Simulation summary

We ran r²SCAN on layered hexagonal AlN co-doped with 16.7 cat% Ca and 16.7 cat% Hf, held flat (εxx = εyy = +3% referred to the wurtzite phase's (0001) plane, one SQS realization, Al₃₂Ca₈Hf₈N₄₈) (remark: the same calculation in HSE06 missed its lab check) and found that its calculated band gap (counting any defect levels) is 1.21 eV.

We ran HSE06 on r²SCAN+rVV10 geometries on tetragonal (P42/nmc) ZrO2 with Sc on 6.25% of the cation sites and V on 6.25% of the cation sites (stress-free, one quasi-random Zr28Sc2V2O64 cell) (remark: not checked against measurements) and found that its calculated band gap (counting any defect levels) is 3.99 eV.

We ran DD-PBE0 on r²SCAN+rVV10 geometries on Sc/F co-doped BaZrO₃ perovskite (1 Sc replacing Zr and 1 F replacing O per 8 f.u.) (most stable of the arrangements considered, mechanically free, symmetry Pm) (remark: not checked against measurements; its symmetry isn't settled) and found that its calculated band gap is 5.04 eV.

When vacancy-compensated Al-doped Pca2₁ HfO₂, Al on 12.5% of cation sites and vacancies on 3.12% of O sites (εxx = εyy = 0% referred to the polar phase's (111) plane, this phase's own lowest-energy orientation, one SQS realization, Hf₂₈Al₄O₆₂) is calculated with HSE06 on r²SCAN+rVV10 geometries (remark: not checked against measurements), the calculated band gap (counting any defect levels) is 5.51 eV.

When aluminum-doped monoclinic ZrO₂ (P21/c) with a dopant cation fraction of 6.25%, compensating oxygen vacancies at a site fraction of 1.56% and the dopants filling neighboring cation planes one by one along the polar phase's c direction (variable-cell relaxation to zero stress, Zr₃₀Al₂O₆₃ supercell) is calculated with HSE06 (remark: not checked against measurements), the calculated band gap (counting any defect levels) is 5.39 eV.

When wurtzite AlN with Mg on 16.7% of the cation sites and Ti on 16.7% of the cation sites ((0001) film at 0% biaxial strain, one quasi-random Al32Mg8Ti8N48 cell, lowest unconstrained path found for polarization reversal in 48 formula units) is calculated with HSE06 on r²SCAN+rVV10 geometries, the calculated band gap (at the transition state) is 2.75 eV.

We ran HSE06 on r²SCAN+rVV10 geometries on polar o-HfO₂ co-doped on the cation sublattice with Ca (3.12%) and Ta (6.25%) (stress-free, one Hf₂₉Ta₂CaO₆₄ SQS, homogeneous ferroelectric reversal along the tetragonal-mediated path) and found that its calculated band gap (at the transition state) is 5.58 eV.

We ran HSE06 on r²SCAN+rVV10 geometries on AlGaTe₃ quintuple layer of α-In₂Se₃ type (Te-Ga-Te-Al-Te from the top) (polar initial geometry, 4-coordinated metal lower and 6-coordinated metal upper, then relaxed) (remark: not checked against measurements; the polar form is unstable; another form is lower than the polar one) and found that its calculated band gap is 0.71 eV.

We ran HSE06 on r²SCAN+rVV10 geometries on monoclinic (P21/c) Hf0.5Zr0.5O2 with Se on 6.25% of the anion sites (stress-free, one quasi-random Hf16Zr16O60Se4 cell) (remark: not checked against measurements) and found that its calculated band gap (counting any defect levels) is 2.74 eV.

We ran HSE06 on r²SCAN+rVV10 geometries on P42/nmc tetragonal ZrO₂, Sr on 6.25% of cation sites, compensating O vacancies on 3.12% of O sites (εxx = εyy = +2% referred to the polar phase's (111) plane, this phase's own lowest-energy orientation, one SQS realization, Zr₃₀Sr₂O₆₂) (remark: not checked against measurements) and found that its calculated band gap (counting any defect levels) is 5.49 eV.

When layered hexagonal (held flat) AlN with Zr on 6.25% of the cation sites and compensating vacancies on 2.08% of the cation sites (clamped to the wurtzite phase's (0001) plane at +3% biaxial strain, one quasi-random Al44Zr3N48 cell) is calculated with HSE06 on r²SCAN+rVV10 geometries (remark: this method missed its lab check), the calculated band gap (counting any defect levels) is 3.77 eV.

When TiO₂ in the anatase structure with 1 interstitial Zn accompanying 1 Zn-for-Ti substitution per 16 formula units (energetically preferred among the configurations studied, mechanically free, space group No. 25 (Pmm2)) is calculated with DD-PBE0 on r²SCAN+rVV10 geometries (remark: not checked against measurements; functionals give different space groups), the calculated band gap is 3.33 eV.